First-principles data

rev-vdW-DF2 run on the reaction CCHCHCH(O)CC* → CCHCHCHO* + C2* on Mo(321) (remark: the barrier may be too low, as DFT didn't follow the whole path) finished: length of the breaking C-C bond at the TS = 2.12 Å, imaginary frequency of the transition state (magnitude, rigid slab) = 143 1/cm, net Bader charge of the adsorbate at the transition state = -3.16 e, ZPVE correction to the forward barrier height = -0.06 eV
r²SCAN run on Al (No. 225), interstitial O paired with Si substituting for Al, 108-site supercell, pair separation 4.41 Å, 1 common host neighbor, O coordinated by 4 Al finished: V_rel(pair) − ΣV_rel(isolated defects) = 0.2 Å3, largest displacement among the host lattice atoms = 0.16 Å, q_Bader(Si) = -1.65 e, minimum Si-Al distance = 2.73 Å, offset Δr(Si) from the lattice site = 0.06 Å, q_Bader(O) = -1.86 e
r2SCAN+rVV10 with HSE06 band edges run on zincblende InAs (No. 216), substitutional Sn impurity at the As site (SnAs) (remark: a charge may not be stable; this method missed its lab check) finished: lowest stable charge state q = -1 e
PBEsol (partly with r2SCAN force constants) + T-matrix and Boltzmann transport run on corundum (Al2O3), substitutional Hf impurity at the Al site (HfAl), +1 charge state, 1 × 10²⁰ defects per cm³, at 300 K within the relaxation time approximation, excluding scattering by free carriers (remark: the same calculation in r2SCAN missed its lab check on dopants that give free carriers; the defect's scattering is probably a little low; may not be converged in the phonon mesh) finished: upper cutoff frequency for 50% of the cumulative phonon thermal conductivity = 5.4 THz, phonon mean free path (MFP) at which cumulative κ reaches 50% of the total = 25 nm
r2SCAN-D4//ωB97X-D3(BJ) run on gaseous Hf(MeCp)2(OMe), name: methoxobis(methylcyclopentadienyl)hafnium (remark: not checked against measurements) finished: ionization energy without geometry relaxation = 5.44 eV, adiabatic ionization energy = 5.37 eV
DD-PBE0 on HSE06 geometries run on InGaZnO4 (No. 10), Si–F defect pair (Si_Ga–F_i), Ga and Zn ordered in rows, charge +1, spin 1/2, about C1 symmetry, nucleus: In with 6 O at 2.15 to 2.25 Å, 4.93 Å from the atom with the most spin (remark: a lower, rearranged state exists) finished: NQCC of ¹¹⁵In = 194 MHz, Voronoi spin population of the atom = -0.001 electrons
r2SCAN+rVV10//rev-vdW-DF2 run on CH2CC* + O* -> CHCC* + OH* on Rh (211) (remark: not checked against measurements; the slab's lower magnetic state isn't used) finished: reaction energy for separately adsorbed reactants and products = 0.11 eV
ωB97M-V/SMD//B3LYP-D4 run on aqueous cleavage of the Si-O bond of Si(OH)3-OPO(OH)2 (a cluster model of phosphosilicate glass) by water (helped by H3PO4), associative attack at 1 molar etchant, with 3 more water molecules included explicitly (remark: this method missed its lab check) finished: relative Gibbs energy of the pre-reactive complex (25 °C, separated reactants as zero) = -7.8 kJ mol⁻¹, G(TS1) − G(separated reactants) for Si–O formation at 25 °C = 31.7 kJ mol⁻¹, Gibbs free energy at 25 °C of adduct intermediate Int1 referenced to the infinitely separated reactants = 20.1 kJ mol⁻¹, second-intermediate free energy referenced to the free reactants (adduct, 25 °C) = 32.5 kJ mol⁻¹, free energy at 25 °C of the third activated complex (cleavage of the Si-O bond) with the separated reactants taken as zero = 32.9 kJ mol⁻¹, Gibbs energy ΔG of the post-reactive complex relative to the reactants at infinite separation (25 °C) = 5.1 kJ mol⁻¹
HSE06-D3(BJ)//r2SCAN+rVV10 run on β-ZrF4(100), reaction Zr(py)2* + 4 F* → Zr vacancy + ZrF4(py)2(g) (py = pyridine) at a top Zr atom (originally bonded to 6 F), 1.54 nm² cell (remark: not checked against measurements; a state may be metastable) finished: E_des(etch product) = 3.72 eV
r²SCAN run on MgO (No. 225), lattice Mg atom given an initial recoil energy, E_PKA = 97.2 eV, one run, T = 0 K, 184 atoms, CN = 6 (O), initial velocity along [-0.1 0.11 -1], 8° off the PKA→bonded neighbor vector, impact parameter b = 0.3 Å to O 2.1 Å ahead (remark: not checked against measurements) finished: excess potential energy ΔE_pot over the pristine lattice at the trajectory's highest-energy snapshot = 66.78 eV
PBE0-D3(BJ)//ωB97X-D3(BJ) run on gas-phase dissociative electron attachment e⁻ + SnCl(NMe2)2 → Sn(NMe2)2 + Cl⁻ (remark: not checked against measurements) finished: thermodynamic threshold energy at 0 K = -1.12 eV
ωB97M-V//ωB97X-D3(BJ) run on the gas-phase dissociation SiMe2F(NHSiMe3)⁺ → SiMeF(NHSiMe3) + CH3⁺ (remark: not checked against measurements) finished: energy of dissociation at 0 K = 5.30 eV
r²SCAN run on amorphous InGaO_x (In/Ga = 3/1), O atom (bonded to 2 In and 2 Ga; 3.39 Å from the defect) at an O vacancy holding one H (charge +1; as H on metal; the missing O was bonded to 1 In and 2 Ga; nearest metals Ga at 2.1 Å, In at 2.3 Å, Ga at 2.7 Å, Ga at 3.3 Å and In at 3.5 Å) (remark: not checked against measurements; a learned potential made the glass; without the cell's charged background, about 0.2 eV higher per unit of positive charge; with the core hole its sign may differ) finished: initial-state O 1s binding energy relative to the average for oxygen in the defect-free film = 0.81 eV, ΔEB(O 1s, initial state) with respect to the same site in the defect-free cell = 0.15 eV
r2SCAN+rVV10 run on MFM capacitor at V = 0 (film: Pca21 Hf0.5Zr0.5O2 (001), both electrodes: Ir (110)), 8 cation planes thick, ordered alloy, fcc Ir strained to fit the film, abrupt single-domain model, polarization counted from cubic fluorite, polarized from bottom to top, with one O vacancy in the outermost layer at the bottom interface, one per 79 Å², neutral cell, planes counted from the interface that the polarization points away from (remark: not checked against measurements) finished: DOS(EF) of cation plane 1 = 0.058 per eV per cation, DOS(EF) of cation plane 2 = 0.0041 per eV per cation, DOS(EF) of cation plane 3 = 0.00023 per eV per cation, DOS(EF) of cation plane 4 = 1.5e-05 per eV per cation, DOS(EF) of cation plane 5 = 2.8e-05 per eV per cation, DOS(EF) of cation plane 6 = 0.00036 per eV per cation
LAK on r2SCAN geometries run on amorphous 1:2:1 indium-gallium-zinc oxide, Zn atom (bonded to 4 O at 1.91 to 2.20 Å), no defects, quench #2 (remark: such values missed their lab check; a learned potential made the glass) finished: ⁶⁷Zn quadrupole coupling C_Q (eQV_zz/h) = 29.1 MHz
rev-vdW-DF2//r2SCAN+rVV10 run on OH-terminated 4H-SiC(0001) (one OH per surface Si) with 1.0 OH/nm² replaced by F, 0.98 nm^2 surface supercell (remark: on the hexagonally stacked one of this polytype's two terraces; r2SCAN+rVV10 missed its lab check on level shifts; the starting surface has a lower form) finished: ΔE_vac vs. the unmodified surface (referenced to the potential deep in the slab) = 0.10 eV
rev-vdW-DF2 run on Si-doped stepped Ru(10-15) (one substitutional dopant in the top plane) (remark: this method missed its lab check on pure metals) finished: Si_Ru defect formation energy with chemical potentials from solid Si and solid Ru = -2.12 eV, seg. energy (ref. like site at depth 3.9 Å, negative favors this site) = -1.73 eV
transition-state theory on rev-vdW-DF2//r2SCAN+rVV10 run on O-terminated TiN(111) with 1 ML O on the sites of the next N layer and H on 1/3 of the O atoms, tricarbonyl(1,3-cyclohexadiene)ruthenium adsorbed, simulation cell cross-section 0.93 nm² (remark: not checked against measurements) finished: Arrhenius Ea for molecular desorption at 250 °C = 0.62 eV, log10 of the first-order rate constant for molecular desorption in s⁻¹ at 150 °C = 10.7, log10 of the first-order rate constant for molecular desorption in s⁻¹ at 250 °C = 12.1, log10 of the first-order rate constant for molecular desorption in s⁻¹ at 350 °C = 13.1
PBE0-D3(BJ)//ωB97X-D3(BJ) run on dissociative ionization of gaseous SnBrI2 into SnI2 + Br⁺ + 2 e⁻ by electron impact (remark: not checked against measurements) finished: thermodynamic threshold energy at 0 K = 13.45 eV
optB88-vdW//r2SCAN+rVV10 run on methylated a-SiO2 representing SiOCH, with surface densities of 2.8 nm⁻² for Si-CH3 and 1.4 nm⁻² for OH, reaction OH* + Hthd → thd* + H2O (Hthd = 2,2,6,6-tetramethyl-3,5-heptanedione (enol)), simulation cell cross-section 1.45 nm² (remark: not checked against measurements; one patch of a glass that a learned potential made; the slab may have a lower form) finished: overall energy change of reaction from isolated reactants to isolated products = -0.35 eV
r2SCAN+rVV10 run on phosphosilicate glass (PSG) with P:Si = 1:8 (Si32P4O74 model), reaction Si-O + H2 → Si-H + H-O of one molecule with one Si-O bond, initial structure without the molecule, one site selected for a low TS, d(Si–O) = 1.63 Å, ∠Si–O–Si = 132°, neighbors: 4 O (attacked Si), 2 Si (leaving O) (remark: the glass is a bond-switching model) finished: Bader charge on Si at the site of attack = 3.26 e, net atomic charge of the leaving O from Bader analysis = -1.62 e
HSE06 run on diamond cubic Si (Fd-3m), interstitial Au finished: closest gold–silicon distance, charge state +1 = 2.42 Å, closest gold–silicon distance, charge state 0 = 2.42 Å
r²SCAN run on β-Ga2O3 (No. 12), C interstitial (C_i), overall spin moment 1 μB when the defect charge is +3, 0 μB when it is +2, metastable arrangement when it is +2 (remark: one charge is never the lowest (negative U); one vibration describes it poorly; such values missed their lab check) finished: Huang–Rhys factor in charge state +3, starting from the geometry of charge state +2 = 55, effective mode energy in charge state +3, one-dimensional +3/+2 configuration coordinate = 31 meV, effective mode energy in charge state +2, one-dimensional +3/+2 configuration coordinate = 38 meV
a collision-limit estimate on CCSD(T)//PBE0-D3(BJ) run on gas-phase reaction ZnH(OEt) → Zn(OEt) + H (remark: not checked against measurements) finished: log10 of an upper bound on the high-pressure rate constant in s⁻¹ at 200 °C = -21.8, log10 of an upper bound on the high-pressure rate constant in s⁻¹ at 300 °C = -15.1, log10 of an upper bound on the high-pressure rate constant in s⁻¹ at 400 °C = -10.3